Simulation summary

HSE06 on r2SCAN geometries run on amorphous InGaZnO_x (In/Ga/Zn molar ratio 3/2/1), Ga atom (with a share of the trapped electrons; neighbours O at 1.84, 1.93 and 2.01 Å; nearest metal Zn at 2.39 Å; 1.67 Å from the defect) at an O vacancy with one H 3.5 Å away (charge -1; as H on metal; the missing O was bonded to 1 Ga and 3 Zn; the metals nearest to the vacant site are Zn at 1.5 Å, Ga at 1.7 Å, Zn at 2.0 Å, In at 3.3 Å and Ga at 3.5 Å) (remark: such values missed their lab check; a learned potential made the glass; metals trap two of the electrons, and in HSE06 such forms are almost never as stable as charge +1) finished: gallium-71 quadrupolar coupling C_Q = -31.2 MHz, quadrupolar asymmetry parameter η_Q = 0.85
HSE06 on r2SCAN geometries run on amorphous InGaZnO_x (In/Ga/Zn molar ratio 3/1/1), Ga atom (neighbours O at 1.82, 1.88 and 1.92 Å; H at 1.62 Å; nearest metal Ga at 3.09 Å; 1.62 Å from the defect) at an O vacancy holding two H (charge +2; as one H on metal and a hydroxyl; the missing O was bonded to 2 In and 1 Ga; nearest metals Ga at 1.7 Å, In at 2.3 Å, In at 2.9 Å, In at 3.3 Å and Zn at 3.4 Å) (remark: such values missed their lab check; a learned potential made the glass; includes a lasting rearrangement of the glass) finished: gallium-71 quadrupolar coupling C_Q = 17.4 MHz, quadrupolar asymmetry parameter η_Q = 0.63
r²SCAN run on amorphous oxide of Ga and Zn in the atomic ratio 5:1, Ga atom (bonded to 4 O; 3.76 Å from the defect) at interstitial H (charge -1; as a hydroxyl; nearest metals Ga at 2.4 Å, Ga at 2.5 Å, Ga at 2.6 Å, Ga at 3.1 Å and Ga at 3.2 Å) (remark: such values missed their lab check; a learned potential made the glass; metals trap two of the electrons; includes a lasting rearrangement of the glass) finished: gallium-71 quadrupolar coupling C_Q = -17.4 MHz, quadrupolar asymmetry parameter η_Q = 0.86
LAK on r2SCAN geometries run on amorphous InGaZnO_x (In/Ga/Zn molar ratio 3/1/2), Ga atom (bonded to 4 O; 3.77 Å from the defect) at interstitial H (charge -1; as H on metal; nearest metals Zn at 1.6 Å, Zn at 1.8 Å, Zn at 3.0 Å, Zn at 3.6 Å and Ga at 3.7 Å) (remark: such values missed their lab check; a learned potential made the glass; usually not the lowest form at this charge; includes a lasting rearrangement of the glass) finished: gallium-71 quadrupolar coupling C_Q = 12.0 MHz